{"formula": "As2Te2Se", "sg": "R-3m, #166", "case": "(0001)-oriented surface", "xc": "band alignment in G0W0 (on r2SCAN's bands)", "ionisation energy by G0W0 [eV]": 5.24, "electron affinity by G0W0 at the most stable face [eV]": 4.56}